1. NbSnS2Se2 (P-3m1): r2SCAN+rVV10 cell length a 3.586 Å, length of lattice vector c 12.13 Å
2. Zn2Ni6Ge (#189): r2SCAN meta-GGA cell length a 6.774 Å, length of lattice vector c 2.571 Å
3. HgPo (mercury polonide) (#152), Ga on the Hg site, substitution level 1/12: r2SCAN meta-GGA cell length a 4.666 Å, length of lattice vector c 10.66 Å, mean dopant-site bond length (CN = 4) 2.795 Å, per-atom volume change ΔV/V_0 -2.017 %
4. Ga2MgCa5 (#69), Sr on the Ca site (14-fold site), substitution level 1/20: r2SCAN meta-GGA cell length a 11.47 Å, b 11.47 Å, length of lattice vector c 15.56 Å, mean dopant-site bond length (CN = 14) 3.627 Å, per-atom volume change ΔV/V_0 0.887 %
5. tetragonal platinous sulfide, Mo on the Pt site, Mo doping level: 12.5%: r2SCAN meta-GGA cell length a 3.510 Å, length of lattice vector c 6.194 Å, mean dopant-site bond length (CN = 4) 2.451 Å, per-atom volume change ΔV/V_0 2.175 %
6. Be12Ti (C2/m): r2SCAN meta-GGA cell length a 8.420 Å, b 7.324 Å, length of lattice vector c 4.153 Å
7. La3InO6 (Cmc21), As substituting for O (site 4 of 4), 1 in 24: HSE06 hybrid DFT cell length a 9.558 Å, b 12.06 Å, length of lattice vector c 5.894 Å, d_avg (doped site to nearest atom) 2.589 Å, per-atom volume change ΔV/V_0 3.767 %
8. Sr2B2S5 (#1), Sb on the S site (site 5 of 5), substitution level 1/20: HSE06 hybrid DFT cell length a 6.047 Å, b 5.940 Å, length of lattice vector c 7.999 Å, d_avg (doped site to nearest atom) 2.184 Å, per-atom volume change ΔV/V_0 2.993 %
9. Cu6Mg6Ca (#191): r2SCAN meta-GGA cell length a 5.232 Å, length of lattice vector c 9.175 Å
10. La8AsTe4S3 (#166): r2SCAN meta-GGA cell length a 8.719 Å, length of lattice vector c 22.09 Å
11. In6Ga2As5Sb3 (Cm), P substituting for Sb (site 2 of 3), 1 in 6: r2SCAN meta-GGA cell length a 28.45 Å, b 4.330 Å, length of lattice vector c 7.517 Å, mean dopant-site bond length (CN = 4) 2.512 Å, per-atom volume change ΔV/V_0 -2.035 %
12. ZnCd2MgO4 (#12), In on the Cd site, substitution level 1/8: r2SCAN meta-GGA cell length a 10.65 Å, b 3.162 Å, length of lattice vector c 5.482 Å, mean dopant-site bond length (CN = 6) 2.226 Å, per-atom volume change ΔV/V_0 1.103 %